DFT results

| Formula | Symmetry | Method | Mass per unit volume [g/cm^3] | Energy above the convex hull of competing phases [meV per atom] | Cohesive energy [eV atom⁻¹] | DOS at the Fermi level [per eV per atom] |
|---|---|---|---|---|---|---|
| OsSiZr | P$\bar{6}$2m, no. 189 | DFT-r2SCAN | 10.75 | 14 | 7.06 | 0.44 |